Computed values

At the r2SCAN level, Eu2(CN2)Cl2 (space group C2/m) shows a rms displacement along one axis at 298 K (Eu) of 0.105 Å, a rms displacement along one axis at 298 K (C) of 0.100 Å, a rms displacement along one axis at 298 K (N) of 0.111 Å and a rms displacement along one axis at 298 K (Cl) of 0.120 Å.
According to r2SCAN with spin–orbit coupling, valence-band holes in PbS2 (lead disulfide) (space group I4/mcm, no. 140) (remark: The undoped crystal's own electrons and holes change the coefficient by 10 μV/K or more up to 10¹⁸ per cm³ at 300 K, up to 10¹⁹ at 600 K and up to 10¹⁹ at 900 K, and the second set's often at heavier doping and lower temperature too. Those values, of which some even have their sign reversed, hang on the gap, and on giving electrons and holes the same relaxation time. r2SCAN usually makes a gap too narrow. HSE06 gives these bands a gap of 0.25 eV) has a highest power factor over relaxation time (with a coefficient of at least 100 microvolt per K, 300 K) of 1.5 ×10¹⁰ W/(m K² s).
At the HSE06 with spin–orbit coupling level, conduction electrons in Na2 Pt1 S2 (space group Cmc21, no. 36) shows a Seebeck coefficient at 300 K (doping 1e+18 per cm³) of -575 μV/K, a Seebeck coefficient at 300 K (doping 1e+19 per cm³) of -378 μV/K, a Seebeck coefficient at 300 K (doping 1e+20 per cm³) of -190 μV/K and a Seebeck coefficient at 300 K (doping 1e+21 per cm³) of -58 μV/K.
At the r2SCAN with spin–orbit coupling level, holes in Ba3TiSn2O9 (space group P-3m1) shows a Seebeck coefficient at 900 K (doping 1e+18 per cm³) of 838 μV/K, a Seebeck coefficient at 900 K (doping 1e+19 per cm³) of 639 μV/K, a Seebeck coefficient at 900 K (doping 1e+20 per cm³) of 441 μV/K and a Seebeck coefficient at 900 K (doping 1e+21 per cm³) of 243 μV/K.
At the HSE06 with spin–orbit coupling level, conduction electrons in Na1 O4 Ti1 Y1 (space group Pbcm, no. 57) shows a highest power factor over relaxation time (300 K) of 9.3 ×10¹⁰ W/(m K² s), a highest power factor over relaxation time (600 K) of 18 ×10¹⁰ W/(m K² s) and a highest power factor over relaxation time (900 K) of 26 ×10¹⁰ W/(m K² s).
According to r2SCAN, NbAs (niobium monoarsenide) (space group I41md, no. 109) has a compliances at 0 K (S11 + S12) of 3.13 1/TPa, a compliances at 0 K (S13) of -1.50 1/TPa and a compliances at 0 K (S33) of 5.70 1/TPa.
According to r2SCAN, Cu2 Hg1 Se4 Si1 (space group I-42m, no. 121) (calculated at 300 K) has a lattice thermal conductivity of 1.4 W/(m K), an isotopically pure lattice thermal conductivity of 1.4 W/(m K), a lattice thermal conductivity in 100 nm grains of 0.87 W/(m K), a lattice thermal diffusivity of 0.79 mm²/s, an isochoric heat capacity of 1.73 MJ/(m³ K) and a heat capacity weighted anharmonic linewidth percent of frequency of 4.1.
According to HSE06 with spin–orbit coupling, holes in Th3N4 (space group R-3m) has a Seebeck coefficient at 900 K (doping 1e+18 per cm³) of 721 μV/K, a Seebeck coefficient at 900 K (doping 1e+19 per cm³) of 523 μV/K, a Seebeck coefficient at 900 K (doping 1e+20 per cm³) of 324 μV/K and a Seebeck coefficient at 900 K (doping 1e+21 per cm³) of 130 μV/K.